Within DFT (r2SCAN), Al₂Rh₄MgSc in P4/mmm is found to have a σ_abs/V for a small spherical nanoparticle in water at λ = 400–700 nm of 18 μm²/μm³ and a σ_abs/V for a small spherical nanoparticle in water at λ = 700–1350 nm of 5.7 μm²/μm³.

SnBaGe in P6₃/mmc was studied in DFT (r2SCAN), where its σ_abs/V for a small spherical nanoparticle in water at λ = 400–700 nm equals 11 μm²/μm³ and its σ_abs/V for a small spherical nanoparticle in water at λ = 700–1350 nm equals 3.3 μm²/μm³.

Pt₃CaAs in P4/nmm was studied in DFT (r2SCAN), where its σ_abs/V for a small spherical nanoparticle in water at λ = 400–700 nm equals 16 μm²/μm³ and its σ_abs/V for a small spherical nanoparticle in water at λ = 700–1350 nm equals 4.7 μm²/μm³.

PdCuTe₃ in P2₁/m was studied in r²SCAN+rVV10, where its σ_abs/V for a small spherical nanoparticle in water at λ = 400–700 nm equals 24 μm²/μm³ and its σ_abs/V for a small spherical nanoparticle in water at λ = 700–1350 nm equals 4.1 μm²/μm³.

Within DFT (r2SCAN), ZnRu₄Ti₅ in P4/mmm is found to have a σ_abs/V for a small spherical nanoparticle in water at λ = 400–700 nm of 7.6 μm²/μm³ and a σ_abs/V for a small spherical nanoparticle in water at λ = 700–1350 nm of 3.2 μm²/μm³.

Within DFT (r2SCAN), MgBiTeO₆ in P-31c is found to have a σ_abs/V for a small spherical nanoparticle in water at λ = 400–700 nm of 13 μm²/μm³ and a σ_abs/V for a small spherical nanoparticle in water at λ = 700–1350 nm of 10 μm²/μm³.

Within DFT (r2SCAN), AlIr₂TiSr in I-4m2 is found to have a σ_abs/V for a small spherical nanoparticle in water at λ = 400–700 nm of 13 μm²/μm³ and a σ_abs/V for a small spherical nanoparticle in water at λ = 700–1350 nm of 5.7 μm²/μm³.

Within DFT (r2SCAN), Ba2ZnSn in Fm-3m is found to have a σ_abs/V for a small spherical nanoparticle in water at λ = 400–700 nm of 26 μm²/μm³ and a σ_abs/V for a small spherical nanoparticle in water at λ = 700–1350 nm of 6.2 μm²/μm³.